Cd5SSe4 (No. 82) was studied in Stillinger-Weber (force field) (remark: without LO-TO splitting), where its highest zone-center phonon frequency equals 346 cm⁻¹.
In6Al7 (No. 166) was studied in DFT (r2SCAN) (remark: without LO-TO splitting), where its highest zone-center phonon frequency equals 336 cm⁻¹.
Within PET-MAD-S 1.6 (machine-learned potential), Ti2RuSi2 (No. 127) (remark: without LO-TO splitting) is found to have a highest zone-center phonon frequency of 449 cm⁻¹.
Within PET-OMat-S+D3(BJ) (machine-learned potential), Bi2STeI2 (No. 6) (remark: without LO-TO splitting) is found to have a highest zone-center phonon frequency of 232 cm⁻¹.